| Crystal | Symmetry | Case | Method | Remark | Cell spin magnetic moment [Bohr magnetons] | Maximum local spin moment [Bohr magnetons] |
|---|---|---|---|---|---|---|
| orthorhombic B3Si | Imma | Rh_{Si} center (site 1 of 2), substituted fraction x = 1/8 | N12 | doubtful: the moment doesn't fit the electron count, so bands are partly filled on this k-mesh | 0.557 | 0.210 |
| LiPVO4F | P-1 | Sn substituting for P, 1 in 4 | DFT-r2SCAN | - | 7 | 1.616 |
| rhombohedral GaAl5P6 | R3 | V_{P}× center (site 2 of 4), calculated in a cell of 48 atoms | DFT-PBEsol | - | 1 | 0.162 |
| scheelite-type BaWO4 | - | Ru_{W} center, substituted fraction x = 1/8 | HLE17 | - | 2 | 1.073 |
| monoclinic Mg2Sn2P3As | C2 | Ge_{P} center (site 1 of 2), substituted fraction x = 1/12 | rVV10 | doubtful: the moment doesn't fit the electron count, so bands are partly filled on this k-mesh | 0.889 | 0.214 |
| tetragonal KCuC2 | P42/mmc | V_{C}× center, calculated in a cell of 32 atoms | DFT-PBEsol | - | 2 | 0.645 |
| rhombohedral Sr3ScCrO6 | R-3c | Cl_{O} center, substituted fraction x = 1/24 | DFT-PBEsol | not the ground state | 11 | 2.317 |
| trigonal Na3InCl6 | P-31c | Te_{Cl} center, substituted fraction x = 1/24 | DFT-r2SCAN | - | 1 | 0.566 |